First-principles data

[r²SCAN] Li2SiO3 [Cmc21]: harmonic heat capacity per volume at 298 K by r2SCAN = 2.76 MJ/(m³·K)
[r²SCAN] nacaphite (Na2Ca(PO4)F): harmonic heat capacity per volume at 298 K by r2SCAN = 2.44 MJ/(m³·K)
[r²SCAN] cubic sodium fluoride (NaF) [#221]: harmonic heat capacity per volume at 298 K by r2SCAN = 3.46 MJ/(m³·K)